Simulation summary

crystal  symmetry  functional  net magnetic moment [μB per atom]
SrAg$_{2}$SiS$_{4}$  #121  r2SCAN meta-GGA  0.00